## zinc silicate-V in Imma, Mn_Si defect, 1 in 4
r²SCAN results
total spin magnetic moment of the cell: 3 μ_B
highest spin magnetic moment among all atomic sites: 2.476 μ_B

## HfS2Se2Sn in C2/m, In_Sn defect (next to 4 S and 2 Se), 1 in 4
vdW-DF-cx results
remark: doubtful: the moment doesn't fit the electron count, so bands are partly filled on this k-mesh
total spin magnetic moment of the cell: 0.781 μ_B
highest spin magnetic moment among all atomic sites: 0.129 μ_B

## As2HfMn in P-3m1, Si_As defect (next to 3 Hf and 3 Mn), 1 in 16
r²SCAN results
remark: doubtful
total spin magnetic moment of the cell: 32.94 μ_B

## Br6PoRb2 in Fm-3m, Sb_Po defect, 1 in 4
r²SCAN results
total spin magnetic moment of the cell: 0.998 μ_B
highest spin magnetic moment among all atomic sites: 0.179 μ_B